Computed values

A vacancy on the scandium sublattice complexed with the oxygen interstitial in scandium trialuminide [Pm-3m, #221] was studied in PBEsol + defect scattering theory (remark: not checked against measurements), where its dilute-limit defect resistivity per at.% equals 26.0 μΩ cm per at.%.

Sn on N's site in Nb2N [P-31m] (the lowest of the inequivalent sites, rich limits set by the pure elements or spontaneous vacancies, ignoring other compounds) was studied in DFT-r2SCAN (remark: not checked against measurements), where its heat of solution of bulk tin at the Nb-rich limit equals 5.81 eV and its heat of solution of bulk tin at the N-rich limit equals 8.96 eV.

Within LAK on r2SCAN geometries, an O atom (bonded to 4 In; 3.45 Å from the defect) at interstitial H (charge -1; as a hydroxyl; nearest metals Zn at 2.5 Å, Zn at 2.7 Å, In at 2.8 Å, In at 2.8 Å and In at 3.0 Å) in amorphous indium-zinc oxide (1:1 In:Zn) (remark: such values missed their lab check; a learned potential made the glass; it may ionize in a larger cell; metals trap two of the electrons, and in HSE06 such forms are almost never as stable as charge +1) is found to have a ¹⁷O quadrupolar coupling constant C_Q of -1.94 MHz.

Hf on In's site next to a vacancy of In in InGaZnO4 [P2/m] (Ga and Zn ordered in rows, charge -1, spin 1/2, on the In site with 6 O at a mean 2.19 Å and the In site with 6 O at a mean 2.19 Å, about C1 symmetry, nucleus: In with 6 O at 2.11 to 2.26 Å, 3.99 Å from the atom with the most spin) was studied in PBEsol on HSE06 geometries (remark: the sign means little, as η is near 1), where its NQCC of ¹¹⁵In equals -126 MHz.

Within LAK on r2SCAN geometries, an O atom (bonded to 1 In, 2 Ga and 1 Zn; 3.57 Å from the defect) at interstitial H (charge -1; as H on metal; nearest metals Ga at 1.6 Å, Ga at 2.7 Å, Ga at 2.9 Å, Zn at 3.2 Å and Zn at 3.4 Å) in amorphous In-Ga-Zn oxide (In:Ga:Zn = 1:2:1) (remark: such values missed their lab check; a learned potential made the glass; usually not the lowest form at this charge) is found to have a ¹⁷O quadrupolar coupling constant C_Q of -1.17 MHz.

Within DFT-PBEsol, Nb_6 cluster on 1L-WSe₂ (most stable cluster geometry obtained, surface reaction not included) (remark: the same calculation in r2SCAN+rVV10 missed its lab check; the intact adatom is only metastable; the program warned about an electronic state) is found to have an energy cost of splitting off one atom as an isolated adatom of 3.87 eV.

Within transition-state theory with Eckart tunneling on ωB97M-V//ωB97X-D3(BJ), the gas-phase abstraction Ti(CH3)2Cp2 + O → Ti(CH2)(CH3)Cp2 + OH (remark: not checked against measurements) is found to have a log10 of the per-collision reaction probability at 100 °C in the high-pressure limit of -2.4, a log10 of the per-collision reaction probability at 200 °C in the high-pressure limit of -2.6, a log10 of the per-collision reaction probability at 300 °C in the high-pressure limit of -2.6 and a log10 of the per-collision reaction probability at 400 °C in the high-pressure limit of -2.7.

Within ωB97X-D3(BJ), the gas-phase oxidative addition Rh(hfac)(CO)2 + CH4 → RhH(hfac)(CH3)(CO)2 (hfac: hexafluoroacetylacetonate) is found to have an entropy of the singlet transition state relative to the separated reactants at 298 K and 1 bar of -118.6 J/(mol K) and a change in zero-point energy on going from the free reactants to the singlet transition state of -4.5 kJ mol⁻¹.